crystal	symmetry	method	result
HfTiN	Pmn21	r2SCAN meta-GGA	σ_abs/V for a small spherical nanoparticle in water at λ = 400–700 nm 15 μm²/μm³; σ_abs/V for a small spherical nanoparticle in water at λ = 700–1350 nm 6.9 μm²/μm³
Ni2PtSb	P4/mmm	r2SCAN meta-GGA	Ni–Pt nearest-neighbor distance 2.67 Å; Ni–Sb nearest-neighbor distance 2.67 Å